orthorhombic TiV₂Si₆ (001) (#21), 19.1-Å-thick slab; LDA; near-Fermi-level density of states (DOS, window half-width ≈ 0.2 eV): 0.556 states/eV per atom